1. amorphous SiO2 with a surface OH density of 4.1 nm⁻², band of the N-C stretch of CH3 bonded to N (mixed with the N-C stretch of CH2 bonded to C and N; the higher in wavenumber of 2 such; one mode per cell) at the reacting site before the step (O)2Hf(NEtMe)2* + H2O → (O)2Hf(NEtMe)(OH)* + HNEtMe (earlier: Hf(NEtMe)4 binds at O-H and loses NEtMe as HNEtMe, then the grafted group loses NEtMe as HNEtMe to another O-H), A_cell = 1.5 nm²: r²SCAN+rVV10 (remark: one small patch, and a learned potential made the glass) average bond length for the stretching mode 1.449 Å, axial component of the bond's Cartesian interatomic force constant 20.4 eV/Å², band composition (share of the assigned motion) 61 %
2. rhombohedral perovskite lanthanum aluminium oxide, Zn substitutional on Al, lowest-energy configuration for each charge state: hybrid DFT (HSE06) (remark: rough, as the host's stress is far from linear; the supercell may bias an open shell's anisotropy; it may have changed its form; not checked against measurements) thermodynamic transition level ε(+1/0) relative to the valence band maximum at a hydrostatic volumetric strain of -1.5% 0.359 eV, Fermi level above EV at which the stable charge state changes between +1 and 0, with +2% biaxial strain in the (001) plane 0.363 eV
3. SiC (carborundum) [P63mc], 6H, uniaxial tensile stress along [2-1-10]: RPBE tensile Cauchy stress σ at a strain of 1% 4.38 GPa, tensile Cauchy stress σ at a strain of 2.5% 10.5 GPa, tensile Cauchy stress σ at a strain of 5% 19.7 GPa, tensile Cauchy stress σ at a strain of 7.5% 27.5 GPa, tensile Cauchy stress σ at a strain of 10% 34.0 GPa, tensile Cauchy stress σ at a strain of 12.5% 39.5 GPa
4. c-boron monoarsenide, Bi substitutional on B, spin state with total moment 1 μB for defect charge +1 and 0 μB for defect charge 0: DD-r²SCAN trap level Et − Ev (1+/0) 1.09 eV, trap depth Ec − Et (1+/0) 0.79 eV
5. [Sn(C3H3O4)(H2O)3]⁺ = [Sn(C3H2O4)(H2O)2] + H2O + H⁺ (aqueous), ligand, in any protonation state: malonate: LC-ωPBE-D3(BJ)/SMD//B3LYP-D4 with no outer waters and a literature proton hydration energy (remark: the same calculation in ωB97M-V/SMD missed its lab check; the method's mean absolute error on like measurements is 4.1 log units) acidity constant pK_a at 25 °C -1.7
6. unmodified RuAl (110) surface, ordered monolayer of the phosphonic acid C10H6F17O3P (R-PO(OH)2 → RPO3H* + ½ H2, R = 1H,1H,2H,2H-perfluorodecyl): r²SCAN+rVV10 on rev-vdW-DF2 geometries (remark: this kind of calculation missed its lab check; r2SCAN+rVV10's magnetism here may be an artefact) molecular areal density of lowest energy per molecule (candidates 2.28, 2.66 and 3.19) 3.19 molecules/nm²
7. corundum (aluminum(III) oxide), complex of a Zr substitutional on Al and a N substitutional on O, charge +1, spin 1/2, about C1 symmetry, nucleus: O with 3 Al at 1.85 to 2.01 Å and 1 Zr at 1.97 Å, 4.07 Å from the atom with the most spin: r²SCAN on HSE06 geometries nuclear quadrupole coupling constant of ¹⁷O 2.29 MHz, atomic spin population (Voronoi partitioning) 0.020 electrons
8. clean aluminum (111) surface, reaction W(CO)5* → W(CO)4* + CO* (further dissociation; following W(CO)6 → W(CO)5* + CO*; the grafted W is bonded to three Al of the surface), lateral cell area of 1.10 nm²: rev-vdW-DF2//r²SCAN+rVV10 (remark: not checked against measurements) net energy change on reaction, ΔE 0.56 eV, reaction energy to the product, at the best site found 0.42 eV
9. β-Si3N4(0001) terminated with 6.0 NH2 and 6.0 NH groups per nm², reaction Ga-N-H* + BCl3 → Ga-N-BCl2* + HCl (next cycle's ligand exchange; following N-H* + GaMe3 → N-GaMe2* + CH4 and then N-GaMe2* + NH3 → N-GaMe(NH2)* + CH4 and then N-GaMe(NH2)* + NH3 → N-Ga(NH2)2* + CH4; the grafted Ga is bonded to one N and one NH2 of the surface), lateral cell size 1.50 nm²: r²SCAN+rVV10 post-reaction HOMO level of the slab relative to E_vac (any gaseous by-product removed) -5.29 eV, vacuum-aligned lowest empty level of the slab after reaction and purge of any gaseous product -1.40 eV, change in outward dipole moment per cell from the pre-reaction to the post-reaction surface (any gaseous product removed) -0.68 e Å
10. Re (rhenium) [P63/mmc], self-supporting film (orientation (0001), thickness 2.9 nm), 13-atomic-layer film with current flowing along [1-100] at 300 K: RPBE on rescaled r²SCAN geometries (remark: not checked against measurements; a lower magnetic state may have been missed) ballistic Landauer conductance per unit width at μ − EF = -0.2 eV 45.5 G₀/nm, ballistic Landauer conductance per unit width at μ − EF = -0.1 eV 43.0 G₀/nm, ballistic Landauer conductance per unit width at μ − EF = +0.1 eV 39.2 G₀/nm, ballistic Landauer conductance per unit width at μ − EF = +0.2 eV 38.6 G₀/nm
11. interstitial Be atom in organosilicate glass (SiCOH) with 25% CH2 bridges, EF = Eg/2 above the VBM: PBEsol on r²SCAN geometries (remark: not checked against measurements; the glass is a bond-switching model; no lower charge was tried) preferred charge state 0.00 e
12. bare iridium (111) substrate, band of the skeletal bend at N bonded to two C and two Ir (mixed with the antisymmetric Ir-N stretch of N bonded to two C and two Ir; skeletal bend at Ir bonded to 9 Ir and N; the 2nd highest in wavenumber of 3 such; one mode per cell) at the reacting site before the step SiMe3* → SiMe2* + Me* (earlier: SiMe3(NMe2) dissociates at its bond to NMe2), A_cell = 1.0 nm²: r²SCAN+rVV10 (remark: such values missed their lab check in r2SCAN+rVV10) harmonic vibrational wavenumber ν̃ 434 1/cm, harmonic wavenumber ν̃ of the deuterated analogue (D instead of H) 386 1/cm
13. dissociation of adsorbed Si2H6 into adsorbed SiH3SiH2 and H on the Ni-covered, Si-terminated NiSi2(111) surface (15.6 Ni nm⁻²), lateral cell area: 1.15 nm²: RPBE//rev-vdW-DF2 (remark: the surface itself rearranges) transition-state energy relative to the separately adsorbed products 0.53 eV, TS energy vs. gas-phase reactant -0.92 eV
14. indium gallium oxide (amorphous, 1 In per 5 Ga), Ga atom (bonded to 5 O; 3.89 Å from the defect) at an O vacancy holding one H (charge +1; as H on metal; the missing O was bonded to 3 Ga; nearest metals Ga at 1.9 Å, Ga at 2.2 Å, Ga at 2.5 Å, Ga at 3.4 Å and Ga at 3.4 Å): DFT (r2SCAN) (remark: such values missed their lab check; a learned potential made the glass; includes a lasting rearrangement of the glass) quadrupole interaction constant C_Q of the ⁷¹Ga nucleus 20.9 MHz, asymmetry parameter η of the electric field gradient tensor 0.59
15. Si(100)-(2×1), with one Cl on each dimer atom, etch step (*Si)2(*SiCl)SiCl + Cl(g) → (*Si)2SiCl2 + *SiCl• (Cl• breaking the Si-Si dimer bond; biaxially strained by -2%), 1.14 nm² cell: RPBE//r²SCAN+rVV10 (remark: not checked against measurements; without the halogen atom's spin-orbit coupling) binding energy of the reactant on the surface before reaction (negative if bound) -0.14 eV, product energy with respect to the separated reactants -0.51 eV
16. m-hafnium(IV) oxide, complex of a Ta substitutional on Hf and a N substitutional on O, lowest-energy configuration for each charge state: DD-r²SCAN (remark: not checked against measurements) relaxation volume in charge state -1 with the Fermi level at the valence band maximum 1.8 Å^3, relaxation volume for q = -1, EF at the CBM 0.5 Å^3